Calculated properties

| Formula | Space group | Theory | Average nearest-neighbor distance at the 14-coordinate Ga site [Å] |
|---|---|---|---|
| monoclinic Fe6ZnGa | P2/m | DFT (PBE) | 2.700 |